Simulation summary

Crystal & Space group & System & Method & Remark & Energy of formation [eV] \\
\hline
MgTa3B8 & P6/mmm & neutral vacancy on the B sublattice (site 2 of 2), 48-atom cell, from the pure elements & r²SCAN & - & 0.0 \\
Cd6SSe4Te & Cm & neutral Cd vacancy (site 2 of 6), 36-atom cell, from the pure elements & r²SCAN & - & 3.5 \\
Au3GaAl2 & P21/m & neutral Ga-on-Al antisite (8-fold site), 24-atom cell, from the pure elements & HSE & doubtful: it includes the strain energy of another functional's geometry & 0.4 \\
Ca2Ir4ZnP3 & P-4m2 & neutral vacancy on the Ir sublattice (site 2 of 3), 30-atom cell, from the pure elements & HSE & doubtful: it includes the strain energy of another functional's geometry & 1.9 \\